Calculated properties

Task: estimate the PBEsol on r2SCAN geometries result for slip by 1/2[1-10] on (111) in BAs (F-43m) (in the shuffle set, under 2% tensile biaxial strain in the plane) (remark: not checked against measurements).
Answer: unstable stacking energy, atoms relaxed laterally as well as along the fault normal 2738 mJ/m²

Q: What does HSE06 on r2SCAN geometries give for an O atom (bonded to 1 Ga and 2 Zn; 3.59 Å from the defect) at interstitial H (charge +1; as a hydroxyl; nearest metals Zn at 2.4 Å, Ga at 2.6 Å, Ga at 2.6 Å, Zn at 2.8 Å and Zn at 2.8 Å) in amorphous Ga-Zn oxide (Ga:Zn = 5:1) (remark: such values missed their lab check; a learned potential made the glass)?
A: The ¹⁷O quadrupole coupling constant (C_Q) is 6.40 MHz.